DFT results

La2RuSe [P4mm, No. 99] was studied in r2SCAN+rVV10, where its resistivity times mean free path along worst axis equals 63.5 ×10⁻¹⁶ Ω m².
Within r2SCAN+rVV10, FeOTe [Pmma, No. 51] is found to have a resistivity times mean free path along worst axis of 337 ×10⁻¹⁶ Ω m².